DFT (PBEsol) gives the (010) surface of HgZnSeTe (Pmn21) (8.7 Å film) an ionization potential of 5.00 eV.
r2SCAN meta-GGA predicts that the (11-20) surface of KCuTe (P63/mmc) (6.6 Å film) has an ionization potential of 4.35 eV.
r2SCAN meta-GGA predicts that the (11-20) surface of CdZnSe2 (R3m) (8.3 Å film) has an ionization potential of 6.00 eV.
DFT (PBEsol) gives a (110)-oriented Tl2Cu2SnSe4 surface (Fmm2, #42) (12.0 Å film) an ionization potential of 5.17 eV.
DFT-LDA gives a (100)-oriented SrHF surface (P4/nmm, #129) (14.3 Å film) an ionization potential of 4.08 eV.
r2SCAN meta-GGA gives a (100)-oriented Ag5F3Br2 surface (C2/m, #12) (20.6 Å film) an ionization potential of 5.78 eV.
DFT (PBEsol) predicts that a (001)-oriented Cs2Po5 surface (C2/m, #12) (10.6 Å film) has an ionization potential of 3.21 eV.
HLE17 predicts that a (010)-oriented InAl2As3 surface (Pmn21, #31) (12.4 Å film) has an ionization potential of 6.22 eV.
DFT (PBEsol) predicts that a (001)-oriented perovskite YCrO3 surface (7.8 Å film) (remark: not the ground state) has an ionization potential of 3.85 eV.
PBEsol+D3 predicts that a sheet of La2GeI2 (P-3m1) (2 layers) has an ionization potential of 4.84 eV.
rev-vdW-DF2 gives an atomically thin sheet of BiSbSe2Te (R3m, #160) (2 layers) an ionization potential of 5.56 eV.
HSE06 hybrid DFT gives a (100)-oriented CuAl2AsSe2 surface (I-4m2, #119) (3.9 Å film) an ionization potential of 5.41 eV.
DFT (PBEsol) predicts that a (11-20)-oriented BeCd3S2Te2 surface (R3m, #160) (6.3 Å film) has an ionization potential of 5.64 eV.
HSE06 hybrid DFT gives an atomically thin sheet of CoSb2O3Br2 (remark: not the ground state) an ionization potential of 6.94 eV.
HSE06 hybrid DFT predicts that the (010) surface of In5N2P3 (Cm) (3.9 Å film) has an ionization potential of 5.97 eV.
DFT (PBEsol) predicts that the (010) surface of Li2PbGeS3Se (Cm) (18.4 Å film) has an ionization potential of 5.08 eV.